Calculated properties

Task: estimate the CCSD(T)//PBE0-D3(BJ) result for the gas-phase reaction BCl3 + NH3 → BCl2(NH2) + HCl (remark: not checked against measurements).
Answer: ΔH(298 K) of reaction -52.9 kJ/mol

Q: What does B2GP-PLYP-D3(BJ)//ωB97X-D3(BJ) give for the gas-phase dissociation V(NEtMe)3 → V(NEtMe)2 + NEtMe (remark: not checked against measurements)?
A: The 0 K bond dissociation energy is 3.20 eV.

Q: What does ωB97M-V/SMD//B3LYP-D4 with no outer waters and a literature proton hydration energy give for the aqueous half-reaction [Ru(C2H7NO)(H2O)4]³⁺ + e⁻ ⇌ [Ru(C2H7NO)(H2O)4]²⁺ (ligand, in any protonation state: ethanolamine) (remark: this method missed its lab check; the method's mean absolute error on like measurements is 0.49 V)?
A: The standard reduction potential E° versus the standard hydrogen electrode is 0.93 V.

Task: estimate the r2SCAN meta-GGA result for a stack of monoclinic HfO2(010) between TiN(001) electrodes with 3.7 more O per nm² (IF1) (remark: one small model of the interface; the same calculation in HSE06 failed its lab check on electron barriers).
Answer: energy separation of the Fermi level above the oxide valence band maximum 2.87 eV